First-principles data

At the LDA level, a Sb dopant on a Si site in Y$_2$Cr$_2$CSi$_2$ in C2/m, No. 12 (site fraction 1/8) shows a near-Fermi-level density of states (DOS, window half-width ≈ 0.4 eV) of 0.572 states/eV per atom.